Simulation summary

Hf3Si2 (hafnium silicide) (P4/mbm) | the Boltzmann equation for a metal (r2SCAN, scaled by Ziman's formula, with PBEsol's spin-orbit correction) | r2SCAN Ziman electron-phonon resistivity at 77 K, SOC-corrected where applicable 5.94 micro-ohm cm
Be2SnSiAs4 (I-4) | strained cells' stresses (r2SCAN) | longitudinal (P-wave) modulus fed into AMSET 146 GPa
Y4Si3Se (I4/mmm) | DFT-r2SCAN | modulus of rigidity 30 GPa | Young modulus 80 GPa
Ag3CuS2 (silver copper sulfide) (I41/a) | DFT-HSE06 | HSE06 maximum zone-center phonon frequency without the non-analytical term correction 384 cm⁻¹ | HSE06 Raman efficiency of the most intense line between 150 and 450 cm⁻¹ 533.3 10⁻⁹ per cm and steradian | HSE06 Raman efficiency summed over all non-longitudinal modes between 150 and 450 cm⁻¹ 1959.3 10⁻⁹ per cm and steradian | Raman area ratio A_peak/A_total (strongest peak within 150–450 cm⁻¹ over full spectrum, HSE06) 15 %
Ti3ON (R3c) | r2SCAN+DMFT at 600 K with no U on the anions | DMFT optical conductivity integrated up to 0.5 eV, normalized to the band-structure value 94 % | DMFT-calculated visible light transmission (VLT) through a 10 nm metal layer 25 % | DMFT solar absorptance of a flat surface 44.7 % | optical absorption coefficient α at λ = 5000 nm (DMFT) 26.7 per μm | DMFT reflectance at 5000 nm 87 % | theoretical paramagnetic-state gap in the dynamical mean-field theory calculation of optical properties 0.0 eV
rhodonite (MnSiO3) (P-1) | r2SCAN+U | minimum optical vibrational frequency 62 cm⁻¹
Hf3AlB8 (hafnium aluminum boride) (P6/mmm) | the RPA on the rivals' mixture (on r2SCAN's orbitals) | RPA energy with respect to decomposition products 46 meV per atom
Ba(O2)2 (C2/c) | DFT-r2SCAN (remark: the magnetic order is undecided) | net magnetization 0.4 μ_B/atom
BaCa2(AsO4)2 (R-3m) | DFT-HSE06 | ΔE_f -2.3 eV atom⁻¹
CaY2Te4 (calcium yttrium telluride) (P2/m) | perturbation theory (r2SCAN) | clamped-ion permittivity ε_∞ used for AMSET transport calculations 7.3
CuAlSnSe4 (I-4) | DFT-HSE06 | mean atomic volume 25 A^3/atom
Ba2SrTeO6 (R-3) | r2SCANh | theoretical electronic band gap 5.3 eV
AgCd2AlTe4 (silver cadmium aluminum telluride) (I-4) | r2SCAN+rVV10 | ρ_calc 5.58 g/cm³ | signed distance to the hull of all other phases (positive above) 5 meV per atom | cohesive energy 2.90 eV atom⁻¹
Rb2GeBr2F4 (I4/mmm) | BSE on r2SCAN | fluorine K-edge XANES linear dichroic signal 2.23 Mb | BSE core-exciton binding energy of the first F K-edge peak 3.4 eV
intermetallic Ac3Pt8Au(10-14) surface (R3m) | DFT-r2SCAN | E_surf 1.2 J/m²
CuGa3P2Se2 (Fmm2), temperature: 300 | Boltzmann equation in r2SCAN | r2SCAN BTE lattice thermal conductivity at 300 K, averaged over x, y and z 13.45 W/(m K) | smallest principal value of the lattice thermal conductivity tensor at 300 K from the Boltzmann transport equation with r²SCAN 11.81 W/(m K) | ratio of κ_L in the most conductive direction to that in the least conductive at 300 K (Boltzmann transport, r²SCAN) 1.29 | average frequency-normalised phonon linewidth at 300 K (Boltzmann transport, r2SCAN) 0.90 % | off-diagonal share of the lattice thermal conductivity at 300 K from r2SCAN Boltzmann transport 1.00 %
chalcopyrite BeSiAs2 | Boltzmann equation in r2SCAN | off-diagonal share of the lattice thermal conductivity at 300 K from r2SCAN Boltzmann transport 0.37 % | ratio of κ_L in the most conductive direction to that in the least conductive at 300 K (Boltzmann transport, r²SCAN) 1.01 | smallest principal value of the lattice thermal conductivity tensor at 300 K from the Boltzmann transport equation with r²SCAN 123.45 W/(m K) | average frequency-normalised phonon linewidth at 300 K (Boltzmann transport, r2SCAN) 0.21 % | r2SCAN BTE lattice thermal conductivity at 300 K, averaged over x, y and z 123.88 W/(m K) | isotropically averaged lattice contribution to the thermal conductivity for a crystallite size of 50 nm at 300 K (DFT, r2SCAN) 18.1 W/(m K)
Y3ScO6 (yttrium scandium oxide) (R-3) | DFT-r2SCAN | ρ_calc 4.80 g/cm³ | signed distance to the hull of all other phases (positive above) -5 meV per atom | cohesive energy 7.22 eV atom⁻¹
PbIn2O5 (lead indium oxide) (Cmcm) | DFT-r2SCAN | ρ_calc 7.17 g/cm³ | signed distance to the hull of all other phases (positive above) 43 meV per atom | cohesive energy 4.18 eV atom⁻¹
Na2Zn2O3 (sodium zinc oxide) (P43212) | DFT-r2SCAN | BTE-calculated LTC along the a axis at 300 K using r2SCAN 3.71 W/(m K) | b-axis lattice thermal conductivity at 300 K from the Boltzmann transport equation with r2SCAN 3.71 W/(m K) | κ_L along c at 300 K (r2SCAN-BTE) 3.56 W/(m K) | cutoff MFP giving half of the total lattice thermal conductivity at 300 K by the BTE with the r2SCAN meta-GGA 34.3 nm | isotope-pure κ_ph at T = 300 K, averaged over directions (BTE, r2SCAN) 3.68 W/(m K) | four-phonon contribution to the total scattering rate of heat-carrying phonons at 300 K (BTE, r2SCAN) 9.6 %
HgZnTeSe (R3m) | r2SCAN+rVV10 | ΔE_f -0.4 eV atom⁻¹
intermetallic Er2NiSn6 (Cmmm) | DFT-r2SCAN | r2SCAN product λ⟨ω²⟩ of EPC constant and mean square phonon frequency 58 meV² | logarithmic average phonon frequency ω_log 12.0 meV
K4CuTeO6 (P-1) | r2SCAN+U | ρ_calc 4.08 g/cm³ | signed distance to the hull of all other phases (positive above) 15 meV per atom
Ag3Pb2Cl7 (silver lead chloride) (Cmc21), (311)-oriented surface | r2SCAN+rVV10 | E_surf 0.3 J/m²
ThOTe (P4/nmm), temperature: 600, bands: hse06, doping: 20 | Boltzmann transport with scattering in proportion to the density of states (r2SCAN's bands fitted to HSE06's, with spin-orbit coupling) | S (n-type, 10²⁰ cm⁻³, 600 K, τ ∝ 1/DOS) -71 μV/K | p-type Seebeck coefficient S (10²⁰ cm⁻³, 600 K, DOS-proportional scattering) 32 μV/K
ZrVAs (Pnma) | DFT-r2SCAN | ρ_calc 7.20 g/cm³ | signed distance to the hull of all other phases (positive above) 6 meV per atom | cohesive energy 5.38 eV atom⁻¹ | DOS at the Fermi level 0.26 per eV per atom
spinel CdAl2S4(100) surface | DFT-r2SCAN | E_surf 0.7 J/m²
CsCuAu2S2 (cesium copper gold sulfide) (C2/m) | r2SCAN+rVV10 | mean atomic volume 27 A^3/atom
Zr3O3N2 (Cmcm) | r2SCAN+rVV10 | modulus of rigidity 74 GPa | Young modulus 196 GPa
Er2GeO5 (P21/c) | DFT-HSE06 (remark: 4f levels left out) | theoretical minimum vertical gap between the valence and conduction bands 5.62 eV | theoretical band gap with SOC 5.59 eV
hexagonal InGaO3 | DFT-r2SCAN | electronic part of the relative permittivity at the r²SCAN level 4.09
SrLaCuS3 (strontium lanthanum copper sulfide) (Pnma), (101)-oriented surface | DFT-r2SCAN | E_surf 0.6 J/m²